{"compound": "Pm-3m CsCl(110) on P21/c La2SiO5(010)", "method": "r2SCAN+rVV10", "W_sep [J m-2]": 0.461, "minimum atom–atom distance between film and substrate [Å]": 2.76, "interface dipole [eV]": -0.837}
{"compound": "HfTaN3", "space_group": "Pnma", "method": "DFT-r2SCAN", "calculated bandgap energy [eV]": 0.20}
{"compound": "tetragonal BaNb4O6(100) deposited on orthorhombic AgCuS(010)", "method": "r2SCAN+rVV10", "remark": "this method failed a lab check: work of separation", "W_sep [J m-2]": 1.78}
{"compound": "ZrS3 monolayer/TaC(100)", "method": "r2SCAN+rVV10 with HSE06 band edges", "remark": "this method failed a lab check: a barrier's change between two contacts, against spectra", "ΦBn [eV]": -0.00308, "ΦBp [eV]": 2.03}
{"compound": "fcc Ag(111) deposited on orthorhombic RbO(011)", "method": "r2SCAN+rVV10", "minimum atom–atom distance between film and substrate [Å]": 3.45, "interface dipole [eV]": 2.75}
{"compound": "orthorhombic Sr2Si(001) deposited on orthorhombic Ta3N5(001)", "method": "r2SCAN+rVV10", "W_sep [J m-2]": 1.90, "minimum atom–atom distance between film and substrate [Å]": 1.91, "interface dipole [eV]": -0.685}
{"compound": "ZnH8C6O4", "space_group": "P-1", "method": "r2SCAN+rVV10", "calculated bandgap energy [eV]": 5.58}
{"compound": "cubic TmAu(100) deposited on tetragonal YSi2(001)", "method": "r2SCAN+rVV10", "W_sep [J m-2]": 2.78, "minimum atom–atom distance between film and substrate [Å]": 2.69, "contact potential difference [eV]": -0.916}
{"compound": "rhombohedral NiBr2(0001) deposited on hexagonal WSe2(0001)", "method": "r2SCAN+rVV10", "W_sep [J m-2]": 0.250, "minimum atom–atom distance between film and substrate [Å]": 3.61, "interface dipole [eV]": 0.134}
{"compound": "C2/m NbSb2(001) on Pm-3m Ti3InN(110)", "method": "r2SCAN+rVV10", "W_sep [J m-2]": 3.53, "minimum atom–atom distance between film and substrate [Å]": 2.43, "contact potential difference [eV]": 0.264}
{"compound": "film of Ni2Si on GaP(110)", "method": "DFT-r2SCAN", "γ_int [J m-2]": 1.19}
{"compound": "P4mm BaTiO3(100) on Fm-3m CaS(100)", "method": "r2SCAN+rVV10", "W_sep [J m-2]": 1.78, "minimum atom–atom distance between film and substrate [Å]": 2.43, "interface dipole [eV]": 0.351}